DFT results

In2Ga2SSe3 (P3m1), manganese dopant on an indium site (next to 1 In and 3 S), 1-in-8 replacement; r2SCAN+D3(BJ) (remark: doubtful); substitutional energy 0.29 eV
titanium iridium phosphide (TiIrP) (P31m), carbon dopant on a phosphorus site (9-fold site), 1-in-9 replacement; HSE06 (remark: doubtful: it includes the strain energy of another functional's geometry); substitutional energy 3.08 eV